Calculations on Sc solute substituting for Ta at the screw dislocation with Burgers vector 1/2⟨111⟩ in tantalum metal [Im-3m] (Burgers vector 1/2⟨111⟩, line along ⟨111⟩, one defect per 8.5 Å of line) with DFT-PBEsol yield a bulk value of the shortest Sc bond length of 2.89 Å and a Löwdin partial charge of Sc in bulk material of 0.31 e.

With DFT-r2SCAN, we obtain for Sc replacing Si at an edge-type threading dislocation with an a-type Burgers vector in silicon carbide [P6_3mc] (4H polytype, Burgers vector 1/3⟨11-20⟩, line along [0001], glide plane (1-100), lowest core structure found, one defect per 10.1 Å of line) a nearest-neighbour distance of Sc in the bulk, charge state -1 of 2.11 Å and a net charge on the scandium atom from Löwdin population analysis, for the bulk defect with total charge -1 of 1.06 e.

With DFT-r2SCAN, we obtain for Sc substituting for Ga at a c-type threading screw dislocation (TSD) in gallium(III) nitride [P6_3mc] (Burgers vector [0001], line along [0001], lowest core structure found, one defect per 10.4 Å of line) a nearest-neighbour distance of Sc in the bulk, charge state 0 of 2.06 Å, a net charge on the scandium atom from Löwdin population analysis, for the bulk defect with total charge 0 of 1.21 e and a V_rel in bulk (charge state 0) of 5.7 Å³.